Crystal; Case; Functional; Remark; Adsorption energy before reaction (negative if bound) [eV]; Reaction energy (from the separated reactants to the separated products) [eV]; Reaction energy (from the separated reactants to the separated products, at the best site found) [eV]; Reaction energy (from the separated reactants to the adsorbed products, before desorption) [eV]; Desorption energy of the gaseous product [eV]
α-cristobalite SiO2(101) with 4.9 single silanols per nm²; reaction O-H* + NbF5 → O-NbF4* + HF (first ligand exchange), 1.63 nm² cell; RPBE//r2SCAN+rVV10; not checked against measurements; -0.39; 0.28; 0.09; -0.18; 0.46